Calculated properties

compound  space group  system  method  E_vac − E_F [eV]
NiCoGe  P-62m  (10-10)-oriented surface, 22.8 Å film  r2SCAN+rVV10  4.7
hexagonal Ta2N  P-31m  (10-11)-oriented surface, 13.4 Å film  vdW-DF-cx  3.1
Mn6Ta5Hf  Cmmm  (010)-oriented surface, 6.5 Å film  GGA-PBEsol  4.8
ZnRuLa  P-62m  (10-10)-oriented surface, 12.0 Å film  r²SCAN  2.8